Calculated properties

tetragonal TaCuAl$_{6}$ in P4/mmm, neutral Al vacancy defect (next to 8 Al and 4 Cu), vs. pure elements, 32 atoms/cell; r²SCAN; E$_{form}$ -0.23 eV
chalcopyrite CuInSe$_{2}$ in I$\bar{4}$2d, W substituting for In, site fraction 1/10; EV93; calculated E$_{LUMO}$ − E$_{HOMO}$ 0.000 eV
L12 Pt$_{3}$Sn, Pb substituting for Sn, site fraction 1/8; HSE06; substitutional energy 1.17 eV
A7 Sb, substitutional Ta impurity, site fraction 1/54; optB86b-vdW; electronic DOS in a window of about ±0.4 eV centered on the Fermi energy 0.294 states/eV per atom